DFT results

crystal & space group & method & result \\
\hline
titania (TiO2) & Cm & r2SCAN & magnetization M 0.00 μB/atom \\
CsCdAs & P4/nmm & r2SCAN+rVV10 & ρ 5.74 g cm⁻³; decomposition energy ΔE_d (compound minus competing phases) -88 meV/atom; atomisation energy per atom 2.29 eV atom⁻¹ \\